* α-cristobalite SiO2(101) with 4.9 single silanols per nm², gain peak (mostly the B-O stretch of OH bonded to B) in the infrared difference spectrum (after less before, reacting groups only, field normal to the surface, 20 cm-1 line width) of the step B-O-H* + Hf(NMe2)4 → B-O-Hf(NMe2)3* + HNMe2 (earlier: BCl3 binds at O-H and loses Cl as HCl, then H2O replaces the grafted group's Cl with OH, releasing HCl (twice)), 1.6 nm² cell: r2SCAN+rVV10 (remark: not checked against measurements; the product may have lower forms) infrared intensity gained (per cell, as that of one line of the same height) 80 km/mol